- anatase-type TiO2 containing 1 interstitial Li and 1 Ti-site Sc for every 16 formula units, zero-stress geometry, most favorable configuration found, SG Pmm2, directions from the ideal anatase cell, a ≤ b: DFT-LDA (remark: not checked against measurements; the cell is polar, so this may be a frozen ferroelectric's response; includes local shifts around the defects) P_ion (formal charges) 1.1 μC/cm2
- rock-salt-structured MgO with Mg-site Be substitution (4 in 16 f.u.), one quasi-random cell, (001) film clamped to the lattice of TiN, space group P1, pseudocubic axes a ≤ b: r2SCAN+rVV10 (remark: not checked against measurements; the film keeps a shear from its dopants' order; includes local shifts around the defects) P_ion (formal charges) 53.0 μC/cm2
- perovskite CaTiO3 with 2 Na for Ca and 1 O vacancy in 8 formula units, lowest arrangement found, stress-free, space group P1, pseudocubic axes a ≤ b ≤ c: DFT (PBEsol) (remark: not checked against measurements; the perovskite cell's tilts and polarity may come from its cation order; the cell is polar, so this may be a frozen ferroelectric's response; includes local shifts around the defects) P_ion (formal charges) 15.3 μC/cm2
- 8-formula-unit BaTiO3 perovskite supercell with 4 Sr substituted for Ba and 4 Hf for Ti, space group P1, single quasi-random configuration, relaxed stress-free cell, referred to pseudocubic axes a ≤ b ≤ c: r2SCAN+rVV10 (remark: not checked against measurements; the cell is polar, so this may be a frozen ferroelectric's response; includes local shifts around the defects) P_ion (formal charges) 8.6 μC/cm2